First-principles data

| crystal | symmetry | functional | formation energy [eV per atom] |
|---|---|---|---|
| La3Zn2Ge4 | C2/m, monoclinic | DFT-r2SCAN | -0.76 |
| BaMg2PtZn | I4mm, tetragonal | DFT-r2SCAN | -0.49 |
| CsSn2(AsO4)3 | R-3c | DFT-r2SCAN | -1.60 |
| La2Rh2PdSi3 | Amm2, orthorhombic | DFT-r2SCAN | -1.10 |
| La2NiZn3Ge4 | P-4m2, tetragonal | DFT-r2SCAN | -0.55 |
| MgRh2B2 | Fddd | DFT-r2SCAN | -0.43 |
| AgIn2Sn | P-3m1, trigonal | DFT-r2SCAN | 0.05 |
| La2TmInO6 | P21/c, monoclinic | DFT-r2SCAN | -3.33 |
| Sr2CaP4 | Fdd2, orthorhombic | r²SCAN+rVV10 | -1.15 |
| K3CeBi2S6 | C2/m | r²SCAN+rVV10 | -1.35 |
| Ba2Zn5Al3 | P-4m2, tetragonal | DFT-r2SCAN | -0.22 |
| Sc5P2 | P-1, triclinic | DFT-r2SCAN | -0.99 |
| ZrPt3Si2 | C2/m | DFT-r2SCAN | -0.93 |
| Na5InO4 | Pbca, orthorhombic | DFT-r2SCAN | -1.57 |
| ZnMnIrO6 | P-31c, trigonal | r²SCAN+U | -1.31 |
| AuSbOS | P21, monoclinic | DFT-r2SCAN | -0.64 |
| Pu3O5N | C2/c, monoclinic | DFT-r2SCAN | -3.11 |
| C16H17ClN4OS | P-1, triclinic | r²SCAN+rVV10 | -0.08 |
| La3BiTe3 | R-3, rhombohedral | r²SCAN+rVV10 | -1.61 |
| BaSrMgAsP | Cmc21, orthorhombic | r²SCAN+rVV10 | -1.22 |
| Ta2V3Mo6 | C2/m, monoclinic | DFT-r2SCAN | -0.08 |
| CsReO2F4 | P-421m | r²SCAN+rVV10 | -2.44 |
| Nb6NiAl2 | P-62m, hexagonal | DFT-r2SCAN | -0.19 |
| Rb4Pu3HfS8 | R-3m, rhombohedral | r²SCAN+rVV10 | -1.88 |
| KNa2PO2S2 | C2 | DFT-r2SCAN | -1.74 |
| Cs2Ba(O2)2 | I-42d, tetragonal | DFT-r2SCAN | -1.55 |
| PbYb2AlF9 | P-1, triclinic | DFT-r2SCAN | -3.68 |
| Rb2Cu3CrF12 | C2/m, monoclinic | r²SCAN+U | -2.41 |
| AmReH9 | P63/mmc, hexagonal | DFT-r2SCAN | -0.25 |
| CsNa2BN2 | I4/mmm | DFT-r2SCAN | -0.64 |
| MoNiRhPt | I-4m2, tetragonal | DFT-r2SCAN | -0.24 |
| NaTcMnAs2 | I-4m2 | DFT-r2SCAN | -0.40 |